Calculated properties

Within transition-state theory on r²SCAN+rVV10, the reaction [C5H7O2]* + Ru(EtCp)(dmpd) → dmpd* + [C5H7O2]Ru(EtCp) (Ru(EtCp)(dmpd) = (2,4-dimethylpentadienyl)(ethylcyclopentadienyl)ruthenium) at a full inhibitor layer of acetylacetone (enol) (bound by Hacac + NH2* → C5H7O2* + NH3; 3.4 per nm²) on amorphous Si3N4 with 4.3 NH2 and 4.3 NH per nm² (1.16 nm² cell, gas at 10 Pa) (remark: not checked against measurements; a structure isn't fully relaxed; from a constrained structure, not a true saddle; its edge-sharing tetrahedra may be unusually reactive; one patch of a glass that a learned potential made; the slab has a lower form; with estimated vibrations) is found to have a log10 of the prefactor of the reaction from the adsorbed state in s⁻¹ (250 °C) of 14.3 and a log10 of the rate constant of the reaction from the adsorbed state in s⁻¹ (250 °C) of -65.0.
Within r2SCAN, oxygen vacancy with incorporated sulfur near the interface between amorphous HfO$_{2}$ and the amorphous InGaZnO$_{4}$ beneath it (z = 0.8 Å into amorphous InGaZnO$_{4}$, with z = 0 at interface 1) (remark: one site in one model; a nearby site is lower; a lower state of another sort isn't counted; includes a wider rearrangement of the stack; a lower structure may be missing; the passivant doesn't stay bonded at the defect; not checked against measurements) is found to have a passivation reaction energy (negative if exothermic) exchanging atoms with orthorhombic S8 (Fermi level at mid-gap of amorphous InGaZnO4) of -1.17 eV and a passivation reaction energy (negative if exothermic) from H2S, releasing H2 (Fermi level at mid-gap of amorphous InGaZnO4) of -0.89 eV.
Within r2SCAN, an O atom (bonded to 1 In and 2 Ga at 1.85 to 2.24 Å) in low-density a-InGaZnO$_{4}$ (ρ = 4.75 g/cm³) (pristine structure from quench run 2) (remark: such values missed their lab check; a learned potential made the glass) is found to have a quadrupole coupling C_Q of ¹⁷O of -4.90 MHz and a field-gradient asymmetry η of 0.59.
Within r²SCAN on r²SCAN+rVV10 geometries, a Si atom (in C2H6ClSi; bonded to 2 C and Cl, and to Ni of the surface) of reacted SiMe2Cl2 (split into C2H6ClSi (on Al and Ni) and Cl (on Al and Ni)) on bare, unpassivated (110) NiAl (adsorbed at a surface density of 1.08 × 10¹⁴ per cm²) (remark: other products may be lower) is found to have a Bader charge of Si (ground state) of 2.06 e, a Bader charge of Si (with the core hole, counting its charge) of 1.10 e and an adsorbate's gain of Bader electrons with the core hole (which overstates the charge transfer) of 1.03.
amorphous GeO$_{2}$ was studied in r²SCAN on r²SCAN+rVV10 cells (remark: a learned potential made the glass), where its static dielectric constant equals 5.12 and its electronic dielectric constant equals 2.50.
Within transition-state theory on ωB97M-V//r²SCAN+rVV10, the reaction Ru(dmbd)(CO)3 → Ru(dmbd)(CO)2* + CO (Ru(dmbd)(CO)3 = tricarbonyl(2,3-dimethylbutadiene)ruthenium) on AlN(0001), with NH2 on three in four of the top Al atoms and NH3 on the rest (1.00 nm² cell, gas at 10 Pa) (remark: not checked against measurements; the polar slab has an unscreened field) is found to have a Arrhenius activation energy of desorption of the gaseous product (250 °C) of 0.13 eV and a log10 of the rate constant of desorption of the gaseous product in s⁻¹ (250 °C) of 12.5.
Within r2SCAN, a Ga atom (bonded to 5 O; to 4 O without the defect; 3.56 Å from the defect) at an O vacancy (charge +2; the missing O was bonded to 3 Ga; nearest metals Ga at 1.9 Å, Ga at 2.1 Å, Ga at 2.3 Å, Ga at 3.0 Å and Ga at 3.1 Å) in amorphous Ga$_{2}$O$_{3}$ (remark: not checked against measurements; a learned potential made the glass; includes a lasting rearrangement of the glass; without the cell's charged background, about 0.2 eV higher per unit of positive charge; with the core hole its sign may differ) is found to have an initial-state Ga 1s binding-energy shift (relative to its element's mean in the defect-free film) of 0.17 eV and an initial-state Ga 1s binding-energy shift (relative to the same atom without the defect) of 0.14 eV.
A magnesium-for-silicon substitution adjacent to an arsenic-for-silicon substitution in 4H-carborundum (4H polytype, charge +1, Cs symmetry, local vibrational mode: the 2nd highest of 4, mostly of atoms other than the defect's Mg, in a phonon gap) was studied in RPBE at r²SCAN's lattice (remark: its lab check passed, but had no case like this), where its harmonic wavenumber equals 668 cm-1.
Within HSE06 (partly with r²SCAN force constants) + T-matrix, a vacancy on the As sublattice of InAs (indium(III) arsenide) (in the q = +3 charge state) (remark: not checked against measurements; the defect's scattering is probably a little low; a weak resonance can come from the cell's size; a lower structure may have been missed; this charge state may not be the stable one) is found to have a resonant phonon-scattering frequency of 2.5 THz.
Within PBEsol ΔSCF on r²SCAN+rVV10 geometries, an O atom (in OH; bonded to H, and to Si and Co of the surface) of reacted CF3COOH (split into OH (on Co and Si) and C2F3O (on Co and Si)) on clean CoSi$_{2}$(111) surface with Si–Co–Si trilayer termination (adsorbed at a surface density of 0.91 × 10¹⁴ per cm²) (remark: not checked against measurements; other products may be lower) is found to have a core-level O 1s binding-energy shift (relative to O bonded to H and C in gaseous CF3COOH, after adding the adsorbate-free surface's work function) of -4.07 eV.
An O atom (neighbours Ga at 1.90 Å (which has 4 O), Ga at 1.91 Å (3 O), Zn at 2.05 Å (4 O), Zn at 2.30 Å (5 O); 2.41 Å from the defect) at an O vacancy (charge +1; the missing O was bonded to 2 Ga and 1 Zn; nearest metals Ga at 1.6 Å, Ga at 1.8 Å, Zn at 2.5 Å, Ga at 3.0 Å and Zn at 3.3 Å) in a-GaZnO (Ga:Zn = 1:1) was studied in HSE06 on r²SCAN geometries (remark: a learned potential made the glass; this form is never the stable one in HSE06), where its net s spin on the atom (in its PAW sphere) equals 0.009 electrons and its net p spin on the atom (in its PAW sphere) equals 0.047 electrons.
the reaction CHCO* → CH* + CO* on Pt(111) was studied in rev-vdW-DF2 (remark: this method missed its lab check), where its activation barrier from the adsorbed reactant equals 0.75 eV.
Within r²SCAN+rVV10, non-polar orthorhombic (Pbcn) Hf0.5Zr0.5O2 with Y on 12.5% of the cation sites and Ta on 12.5% of the cation sites (stress-free, one quasi-random Hf12Zr12Y4Ta4O64 cell) is found to have a volume per cation site of 36.83 Å³.
the aqueous equilibrium C4H4O5²⁻ ⇌ C4H3O5³⁻ + H⁺ (ligand, in any protonation state: L-malate) was studied in ωB97M-V/C-PCM//B3LYP-D4 with no outer waters and a literature proton hydration energy (remark: the same calculation in ωB97M-V/SMD missed its lab check), where its pKa at 25 °C equals 35.1.
Within rev-vdW-DF2, Al(CH3CH(CH2)CH3)2(Me-amd) adsorbed on Al/Co-terminated CoAl(110) (Me-amd: N,N'-dimethylacetamidinate) (remark: this method missed its lab check; the program warned about an electronic state) is found to have an adsorption energy (negative if bound) of -2.12 eV and a formation energy (against Al(s), CH4(g), NH3(g) and H2(g)) of 6.32 eV.
Within HSE06 ΔSCF on r²SCAN+rVV10 geometries, a surface Al atom (bonded to 4 O and 2 F; 2.7 Å below the surface's top heavy atom) of am-Al$_{2}$O$_{3}$ with a surface F concentration of 7.2 at./nm² (remark: its lab check passed, but had no case like this; one small patch, and a learned potential made the glass; the surface is metastable, as it has a lower form; its calibration, in a metal, may not carry over) is found to have a core-level Al 2p3/2 binding energy (from the vacuum level, calibrated to one measured line) of 81.95 eV.
Within harmonic transition-state theory on rev-vdW-DF2, the reaction Mo(PhEt)2* → Mo(cyclo[C(CHCH3)CHCHCHCHCH])(PhEt)* + H* on Mo(321) (PhEt: ethylbenzene) (remark: this method missed its lab check on barriers) is found to have a log10 of the forward rate constant in s⁻¹ (200 °C) of 9.4, a log10 of the forward rate constant in s⁻¹ (300 °C) of 9.9, a log10 of the forward rate constant in s⁻¹ (400 °C) of 10.3 and a log10 of the reaction probability per collision from the gas (300 °C) of 0.0.
Within r²SCAN+rVV10, a substrate-free Hf$_{0.5}$Zr$_{0.5}$O$_{2}$ film with a thickness of 8 cation layers, cut parallel to the (010) plane of the polar Pca21 crystal (polar axis: c, ordering: alternate Hf/Zr planes, surface substitution: O → 2 F, count on each face: 2 per 27 Å² cell) (remark: not checked against measurements) is found to have a spacing between cation layers 1 and 2 (counted from the surface, mean of both faces) of 2.554 Å, a spacing between cation layers 2 and 3 (counted from the surface, mean of both faces) of 2.658 Å, a spacing between cation layers 3 and 4 (counted from the surface, mean of both faces) of 2.375 Å and a spacing between cation layers 4 and 5 (counted from the surface, mean of both faces) of 2.690 Å.
A surface Hf atom (bonded to 6 O; 2.1 Å below the surface's top heavy atom; one of 3 alike) of hydroxylated monoclinic HfO$_{2}$(-111) slab carrying 2.3 terminal OH groups, 2.3 bridging OH groups and 2.3 H$_{2}$O molecules per square nanometer of surface was studied in r²SCAN on r²SCAN+rVV10 geometries, where its Bader charge of Hf (ground state) equals 2.64 e and its Bader charge of Hf (with the core hole, counting its charge) equals 2.78 e.
Within ωB97X-D3(BJ), gaseous Ta(OH)4⁻ (singlet, anion of: tetrahydroxotantalum) is found to have a zero-point energy of 1.366 eV.
tetragonal P42/nmc Hf$_{0.5}$Zr$_{0.5}$O$_{2}$ with V substituting 12.5% of the cation sites and N substituting 6.25% of the anion sites (relaxed lattice parameters and positions (zero stress), one Hf$_{14}$Zr$_{14}$V$_{4}$O$_{60}$N$_{4}$ SQS, no configurational averaging) was studied in r²SCAN+rVV10 (remark: the tetragonal cell is distorted, and is tetragonal only on average), where its mean Bader charge of V equals 2.20 e, its mean Bader charge of Hf equals 2.73 e, its mean Bader charge of Zr equals 2.69 e, its mean Bader charge of O equals -1.33 e and its mean Bader charge of N equals -1.24 e.
Within harmonic transition-state theory on r²SCAN+rVV10//rev-vdW-DF2, the surface reaction TiCl4* + AlCl2* → AlCl3* + TiCl3* on the Al-terminated γ-TiAl(110) surface (remark: the same calculation in rev-vdW-DF2 missed its lab check on barriers; the energy of spin polarization is rev-vdW-DF2's; the slab's lower magnetic state isn't used) is found to have a log10 of the backward rate constant in s⁻¹ (300 °C, per site at unit coverages) of 11.6.
PH3 adsorbed on Ge(100)-(2×1), with one H on each dimer atom (1.28 nm² cell) was studied in rev-vdW-DF2//r²SCAN+rVV10 (remark: not checked against measurements), where its molecular adsorption energy (negative if bound) equals -0.21 eV.
The migration of a lattice Al atom into a neighboring V_Al site in intermetallic Al$_{3}$Hf in I4/mmm (initial site Al 2b, final site Al 4d, hop distance 2.96 Å, jump vector [0, -0.5, 0.25] in crystal coordinates, Strukturbericht D0_22) was studied in LAK + a wind-force scattering model (remark: the same calculation in r2SCAN missed its lab check; the scattering model may not suit this case; its sign is often wrong in transition metals), where its electron-wind coefficient K, the wind's effective charge times the resistivity (negative if pushed along the electron flow) (current along the jump) equals -289 μΩ cm.
Within RPBE, a hafnium substitutional in Ni (nickel) (remark: this method missed its lab check) is found to have an isotropic principal value of the elastic dipole (positive if it expands the crystal) of 10.5 eV.
An O atom (bonded to 1 In and 2 Ga; 2.83 Å from the defect) at an O vacancy (charge 0; the missing O was bonded to 1 In and 2 Ga; nearest metals Ga at 1.5 Å, Ga at 1.5 Å, In at 2.3 Å, Ga at 2.7 Å and Ga at 3.5 Å) in amorphous phase of In-Ga-Zn-O with 2:3:1 cation stoichiometry was studied in r2SCAN (remark: such values missed their lab check; a learned potential made the glass; the sign means little, as η is near 1), where its quadrupole coupling C_Q of ¹⁷O equals 3.72 MHz and its field-gradient asymmetry η equals 1.
Within r2SCAN, interstitial Sn in MoSi2 in I4/mmm (remark: not checked against measurements; may not be converged with the cell's size; a lower, disordered structure isn't counted; it pushes an atom of Si off its site) is found to have a solution energy (against bulk Sn) of 7.44 eV.
rs-ZnO with 25 cation% Mg (relaxed lattice parameters and positions (zero stress), one Zn$_{36}$Mg$_{12}$O$_{48}$ SQS, no configurational averaging) was studied in r2SCAN (remark: the same calculation in r2SCAN+rVV10 missed its lab check), where its energy relative to the wurtzite phase equals 100.6 meV per formula unit.
The ledge along [1-10] on the (110)-oriented surface of W (wolfram) in Im-3m (one atomic layer in height, derived from (7 7 -2) without reconstruction, steps separated by terraces of width 11.1 Å) was studied in LDA on rescaled PBEsol geometries (remark: the same calculation in r2SCAN+rVV10 missed its lab check), where its step formation energy per period equals 1047 meV and its step formation energy per length equals 235.7 meV/Å.
an extra Al atom in amorphous In2O3 (Fermi level at mid-gap) was studied in DD-PBE0 on r²SCAN geometries (remark: not checked against measurements; a learned potential made the glass), where its most stable charge state equals 3 e.
the lanthanum osmium antimonide LaOs$_{4}$Sb$_{12}$ in Im-3 (r2SCAN lattice parameters and atomic positions) was studied in r²SCAN + spin-orbit coupling, where its product ρλ of resistivity and mean free path (constant mean free path) equals 44.2 ×10⁻¹⁶ Ω m².
Within CCSD(T)//ωB97X-D3(BJ), dissociative electron ionisation of an isolated CrO$_{2}$Cl molecule giving neutral CrO$_{2}$, Cl⁺ and 2 outgoing electrons (remark: not checked against measurements; some of this molecule's thresholds have a large triples correction; spin-contaminated) is found to have a thermochemical threshold energy at 0 K of 16.59 eV.